[r²SCAN on r²SCAN+rVV10 geometries] bare Cu(111) surface, surface Cu atom (bonded to 9 Cu, and to Si and I of the adsorbate; 0.1 Å above the adsorbate-free surface's top heavy atom; one of 2 alike) beside intact adsorbed SiH2I2, θ = 1.14 nm⁻² (remark: partly dissociated, with a bond stretched by over 18%; at best metastable, as a reacted form is lower): ground-state QTAIM charge of Cu = -0.01 e, QTAIM charge of Cu in the presence of the core hole, including the hole's charge = 0.51 e